formula	space group	case	method	remark	result
Ta2GaC MAX phase	-	N incorporated on the C sublattice, sublattice concentration 1/8	LAK	-	density of states within about 0.4 eV of the Fermi level 0.329 states/eV per atom
PdAuIn8	C222	-	LDA	-	density of states within about 0.4 eV of the Fermi level 0.468 states/eV per atom
ordered Zr0.5Ti0.5SeS	#156	Br incorporated on the S sublattice (site 3 of 4), sublattice concentration 1/12	r2SCAN+rVV10	-	density of states within about 0.4 eV of the Fermi level 0.242 states/eV per atom
CuAu3Ag2Sn2	#224	-	r2SCAN+rVV10	-	density of states within about 0.4 eV of the Fermi level 0.236 states/eV per atom
LaB2C2	P4/mbm	P substituting for C, 12.5% P	PBEsol	-	density of states within about 0.4 eV of the Fermi level 0.218 states/eV per atom
quasi-skutterudite Ca3Rh4Sn13	-	Pb incorporated on the Sn sublattice (12-fold site), sublattice concentration 1/26	r²SCAN	-	density of states within about 0.4 eV of the Fermi level 0.373 states/eV per atom
Cr2AgTe4	#141	Bi incorporated on the Ag sublattice, sublattice concentration 1/4	PBE	doubtful	density of states within about 0.4 eV of the Fermi level 0.276 states/eV per atom; spin polarisation near the Fermi level 40.37 %
2H-TaS2	-	N incorporated on the S sublattice, sublattice concentration 1/16	optB88-vdW	doubtful	density of states within about 0.4 eV of the Fermi level 0.622 states/eV per atom
YNi2Si2	#139	-	PBE	-	density of states within about 0.4 eV of the Fermi level 0.619 states/eV per atom
ordered TiSnS3.5Te0.5	#6	neutral S antisite on the Sn site (site 2 of 2), 24-atom supercell	PBE+D3(BJ)	doubtful	density of states within about 0.4 eV of the Fermi level 0.164 states/eV per atom
HfTaNbC3	#44	-	MS2	-	density of states within about 0.4 eV of the Fermi level 0.281 states/eV per atom
Li2Fe2PAs	P4mm	neutral As vacancy, 24-atom cell	PBE	-	density of states within about 0.4 eV of the Fermi level 0.517 states/eV per atom; spin polarisation near the Fermi level -20.52 %; net spin moment of the cell 5.262 μB; largest spin moment on one atom 1.836 μB
HfTiSi4	Amm2	Ga substituting for Si (site 3 of 4), 12.5% Ga	r2SCAN+rVV10	-	density of states within about 0.4 eV of the Fermi level 0.237 states/eV per atom
hexagonal NbSi2	-	-	BLYP	-	density of states within about 0.4 eV of the Fermi level 0.322 states/eV per atom
MgY2C2	P-6m2	Ag substituting for Mg, 1 in 7	r²SCAN	doubtful: the average over energy may be far from the value at the Fermi level itself, and can even change the other way	density of states within about 0.4 eV of the Fermi level 0.229 states/eV per atom
Si4CGe3	R3m	-	GFN1-xTB (tight binding)	-	density of states within about 0.4 eV of the Fermi level 0.099 states/eV per atom
B2 NiGa	#221	-	vdW-DF-cx	-	density of states within about 0.4 eV of the Fermi level 0.483 states/eV per atom
TaWMo2N4	#10	neutral W antisite on the Mo site (site 1 of 2), 32-atom supercell	PBEsol	-	density of states within about 0.4 eV of the Fermi level 0.419 states/eV per atom
ScBSe3	#119	Ge incorporated on the B sublattice, 1 in every 5, with -1.5% equibiaxial strain parallel to (001) in the ordered crystal's frame	rVV10	doubtful: the average over energy may be far from the value at the Fermi level itself, and can even change the other way	density of states within about 0.4 eV of the Fermi level 0.260 states/eV per atom
ordered Sn0.25Si0.25Ge0.5	#156	Bi incorporated on the Sn sublattice, sublattice concentration 1/9	PBEsol	-	density of states within about 0.4 eV of the Fermi level 0.146 states/eV per atom
ordered Ta5Ge1.5Si1.5	#42	neutral Ge-site vacancy (next to 1 Si and 8 Ta), 32-atom supercell	PBE	-	density of states within about 0.4 eV of the Fermi level 0.371 states/eV per atom
Zr2N	#136	Hf incorporated on the Zr sublattice, sublattice concentration 1/16	r2SCAN+rVV10	-	density of states within about 0.4 eV of the Fermi level 0.448 states/eV per atom
ordered Zr0.5Ti0.5Cu	#8	-	r²SCAN	-	density of states within about 0.4 eV of the Fermi level 0.959 states/eV per atom
TaNbTiVO8	#8	-	r²SCAN	-	density of states within about 0.4 eV of the Fermi level 0.279 states/eV per atom; spin polarisation near the Fermi level 56.27 %; largest spin moment on one atom 1.463 μB
KAu4Sn2	#140	La incorporated on the K sublattice, sublattice concentration 1/4	r²SCAN	-	density of states within about 0.4 eV of the Fermi level 0.341 states/eV per atom
Fe3Co2Ni	#123	Pt incorporated on the Fe sublattice (next to 4 Co, 6 Fe and 4 Ni), 16.7% Pt-doped	PBEsol	-	density of states within about 0.4 eV of the Fermi level 0.947 states/eV per atom; spin polarisation near the Fermi level -54.58 %; net spin moment of the cell 21.8 μB; largest spin moment on one atom 2.905 μB
W2MoReS8	#6	-	r2SCAN+D3(BJ)	doubtful	density of states within about 0.4 eV of the Fermi level 0.324 states/eV per atom
ZrTiN2	R-3m	neutral H interstitial, 32-atom cell	PBE	-	density of states within about 0.4 eV of the Fermi level 0.367 states/eV per atom
Ge	Ia-3	Ga substituting for Ge, 1 in 32	optB86b-vdW	-	density of states within about 0.4 eV of the Fermi level 0.169 states/eV per atom
LaYAl6	P-6m2	neutral Al vacancy (site 1 of 2), 48-atom cell	PBEsol	-	density of states within about 0.4 eV of the Fermi level 0.395 states/eV per atom
MoN	#194	neutral Mo-site vacancy (site 1 of 2), 32-atom supercell	PBE	-	density of states within about 0.4 eV of the Fermi level 0.377 states/eV per atom
RuCo3Si4	#146	neutral Co antisite on the Ru site, 32-atom supercell	PBEsol	doubtful	density of states within about 0.4 eV of the Fermi level 0.487 states/eV per atom; spin polarisation near the Fermi level -14.90 %